Computed values

crystal, symmetry, system, theory, remark, result, measured
Ge2BiSbSe5, Cm, -, HISS, -, calculated electronic band gap 0.56 eV, -
HfSn3Zr4N2, Fmmm, -, r²SCAN, -, enthalpy of formation -0.43 eV atom⁻¹, -
Ag2KMg2RbTe4, #21, -, TASK, -, m_h* (harmonic average over directions) 0.857 m0, -
C4Si3Ti, #115, -, AM05, -, calculated minimum vertical band gap 1.257 eV, -
ordered Ge0.4Sn0.6, #160, under biaxial strain of +1.5% in the (0001) plane, LDA, -, atomic volume 29.1 Å³ per atom, -
AgBaInPd, #160, -, HSE06, -, calculated electronic band gap 0.00 eV, -
AlZn3, #166, -, HSE06, doubtful: it relaxed to a cell whose proportions differ from the given one's by over 8%, DOS within ~0.2 eV of E_F 0.244 states/eV per atom; mean carrier speed at the Fermi energy 15.34 10⁵ m/s, -
RhSn2, #140, -, r²SCAN, without LO-TO splitting, highest phonon wavenumber at q = 0 (without LO–TO splitting) 227 cm^-1, -
MgWO4 (magnesium tungstate), #15, -, rVV10, -, Hill-averaged shear modulus G_H 41.81 GPa; Hill-averaged Young's modulus 102.3 GPa; Poisson's ratio (Hill) 0.224, -
Ca2HfO6Sn, #12, -, HSE06, -, calculated electronic band gap 5.87 eV, -
Al3La4Ni, #25, cell parameters taken from La4NiGa3, r²SCAN, -, "mean NN distance 2.760 Å; ⟨d_NN⟩ (Al site, 2-fold coordination) 2.536 Å", -
NiSiY, #129, -, r²SCAN, -, DOS within ~0.2 eV of E_F 0.811 states/eV per atom, -
Nb5Zr, #12, -, PET-MAD-S 1.6 (machine-learned potential), -, enthalpy of formation 0.03 eV atom⁻¹, -
chalcopyrite silver gallium telluride, -, "ε_[110] = -2.25%, uniaxial", evGW@r²SCAN, -, calculated electronic band gap 1.33 eV, "unstrained AgGaTe2 (chalcopyrite, I-42d): band gap = 1.32 eV (298 K, direct)"
MoPtW2, #123, -, PET-OMAD-S (machine-learned potential), -, enthalpy of formation -0.03 eV atom⁻¹, -
HfPd5, #65, -, MACE-MPA-0 (machine-learned potential), -, enthalpy of formation -0.63 eV atom⁻¹, -